DFT results

According to RPBE ΔSCF on r2SCAN+rVV10 geometries, a surface Ti atom (bonded to 5 Si, and to O of the adsorbate; level with the adsorbate-free surface's top heavy atom) beside reacted O2 (split into 2 × O (on Si and Ti)) on bare C54-TiSi2(001) (coverage 0.64 per nm²) (remark: its lab check passed, but had no case like this; the thin slab distorts; the surface is metastable, as it has a lower form; other products may be lower) has a Ti 2p3/2 binding energy shift relative to the substrate peak of 0.94 eV.
According to RPBE ΔSCF on r2SCAN+rVV10 geometries, a surface Ti atom (bonded to 5 N, and to Cl of the adsorbate; 0.1 Å below the adsorbate-free surface's top heavy atom; one of 3 alike) beside intact adsorbed Si(nPr)Cl3 on pristine TiN (100) facet (areal coverage of 0.86 per square nanometer) (remark: its lab check passed, but had no case like this; at best metastable, as a reacted form is lower; a bond of the surface opens) has a Ti 2p3/2 binding energy shift relative to the substrate peak of 0.06 eV.